Ba₅Pt₂O₉ [No. 150], substitutional Cl impurity at the O site, 6g site at (0.18, 0.49, 0.03) / r2SCAN with HSE06 band edges / (+/0) thermodynamic transition level above the valence band edge: 1.61 eV / donor ionization energy (+/0): 2.06 eV / acceptor ionization energy (0/-): 1.90 eV / (0/-) thermodynamic transition level below the conduction band edge: 1.78 eV
half-Heusler TiPtGe, missing Pt atom / HSE06 (remark: further charges may be stable) / (0/2-) thermodynamic transition level above the valence band edge: 0.92 eV / (0/2-) thermodynamic transition level below the conduction band edge: 0.71 eV